DFT results

## otherwise H-covered Si(110), band of the bend of SiH bonded to Ge and two Si (mixed with the bend of SiH bonded to three Si; 3 modes per cell) at the reacting site before the step SiH2Cl2(g) → SiHCl2* + H* (at two bonded surface atoms (bare Ge and bare Ge)), 1.3 nm² cell
r2SCAN+rVV10 results
remark: not checked against measurements; this method's intensities are noisy on Si and Ge, and weak ones by twofold or more
infrared intensity per cell for polarization perpendicular to the surface: 2.6 km/mol